Computed values

| formula | symmetry | case | method | remark | result |
|---|---|---|---|---|---|
| Er5BS4 | #87 | - | r2SCAN with the coupling to phonons | - | Sommerfeld coefficient γ in r2SCAN, with any correction for spin-orbit coupling 7.92 mJ/(mol K²) |
| Al2BiAs | P-4m2 | (100) surface | r2SCAN+rVV10 | - | surface energy 0.7 J/m2 |
| Ag2HgSiS4 | #33 | - | G0W0 from r2SCAN (with r2SCAN's spin-orbit coupling added) | - | calculated least direct gap by G0W0 with spin-orbit coupling 2.06 eV; calculated excess of the least direct gap over the band gap by G0W0 with spin-orbit coupling 0.00 eV |
| famatinite-type Cu3AsSe4 | - | - | r2SCAN | - | phonon-limited resistivity at 300 K along the best direction in r2SCAN 66.00 μΩ cm |
| beta-silver metavanadate | #8 | - | evGW0 from r2SCAN | - | least direct gap by evGW0 3.10 eV |
| LiVN2 | Pna21 | (121) surface | r2SCAN | - | surface energy 1.6 J/m2 |
| NaAcS2 | I41/amd | - | r2SCAN | - | density 4.70 g/cm³; energy above competing phases -31 meV/atom; cohesive energy 4.74 eV/atom |
| Na2AuSb | Cmcm | - | perturbation theory (r2SCAN) | - | electronic permittivity, as AMSET was given it 13.1 |
| molybdenum borocarbide (Mo2BC) | #63 | (101) surface plane | r2SCAN | - | surface energy 1.9 J/m2 |
| Al2V2O7 | #15 | - | r2SCAN+U | without scattering by spins | lattice thermal conductivity along a at 300 K by the Boltzmann equation in r2SCAN+U 4.91 W/(m K); lattice thermal conductivity along b at 300 K by the Boltzmann equation in r2SCAN+U 5.04 W/(m K); lattice thermal conductivity along c at 300 K by the Boltzmann equation in r2SCAN+U 4.57 W/(m K); lattice thermal conductivity in its best direction at 300 K by the Boltzmann equation in r2SCAN+U 5.04 W/(m K); mean lattice thermal conductivity with one isotope of each element at 300 K by the Boltzmann equation in r2SCAN+U 4.80 W/(m K) |
| ordered HgTe0.8Se0.2 | #160 | - | Boltzmann equation in r2SCAN+rVV10 | - | mean width of the phonons, as a share of their frequency, at 300 K by the Boltzmann equation in r2SCAN 14.65 % |
| Ba2Tl3Sn | #8 | - | r2SCAN, from the optical spectrum | - | plasma energy of the free electrons 2.65 eV |
| La4Ga6O15 | #46 | - | PBEsol | - | density 6.02 g/cm³; energy above competing phases 18 meV/atom |
| HgIn2GeAs4 | #121 | - | r2SCAN+rVV10 | - | volume 27 Å³/atom |
| BaMg2Ga2N4 | Cm | - | HSE06 | - | calculated band gap 3.2 eV |
| AgBi2Se3Cl | #12 | - | r2SCAN+rVV10 | - | magnetic moment 0.0 μB/atom |
| zinc oxysulfate (Zn3O(SO4)2) | #11 | - | r2SCAN | - | electronic permittivity by r2SCAN 2.84 |
| chalcopyrite zinc tin arsenide | #122 | - | r2SCAN's bands fitted to HSE06's (with spin-orbit coupling) | - | band gap of the bands used, in HSE06 with spin-orbit coupling 0.71 eV |
| LiSr3Tl | #63 | - | r2SCAN | - | bulk modulus 19 GPa |
| InGaN2 | I-42d | - | r2SCANh | - | static dielectric constant 11 |
| Ba7B4S13 | #15 | - | HSE06 | - | magnetic moment 0.0 μB/atom |
| ErYAl2O6 | #26 | - | r2SCAN | - | shear modulus 127 GPa; Young's modulus 318 GPa |
| Ba2Au3Si | Fmmm | - | r2SCAN+rVV10 | - | shear modulus 21 GPa; Young's modulus 56 GPa |
| AsI7 | P-421m | - | r2SCAN+rVV10 | - | bulk modulus 6 GPa |
| lanthanum copper oxyselenide (LaCuOSe) | #129 | - | Boltzmann equation in r2SCAN | - | mean width of the phonons, as a share of their frequency, at 300 K by the Boltzmann equation in r2SCAN 19.49 % |
| NdPtGe | #109 | (101) surface plane | r2SCAN | - | surface energy 1.3 J/m2 |
| digallium pentatelluride (Ga2Te5) | #87 | temperature: 300 | HSE06 | - | lattice thermal conductivity along c at 300 K by the Boltzmann equation in HSE06 3.20 W/(m K) |
| NaPt2Se3 | #186 | - | phonons at Γ and the response to a field (r2SCAN+rVV10) | - | static permittivity, as AMSET was given it 13.7; polar phonon's effective energy 19 meV |
| Ti2As3Se | #99 | - | G0W0 from r2SCAN | - | lifetime of electrons at 2 eV by G0W0 3.5 fs; inelastic mean free path of electrons at 2 eV by G0W0 1.1 nm; inelastic mean free path of electrons at 5 eV by G0W0 1.6 nm; lifetime of holes at 2 eV by G0W0 11.7 fs; inelastic mean free path of holes at 2 eV by G0W0 3.9 nm |
| Ga2GeTe | I-42d | - | DD-r2SCANH with spin-orbit coupling | - | calculated band gap 0.8 eV |
| Sr4Cu3Mn2O4Se4 | #72 | - | r2SCAN | - | bulk modulus 84 GPa |
| Sr3Ni2O6 | #139 | - | r2SCAN | - | largest atomic moment 0.84 μB; magnetisation 0.00 T; size of the spin polarisation at Fermi level 0.00 %; lead of parallel spins over the best other order -5 meV per magnetic atom |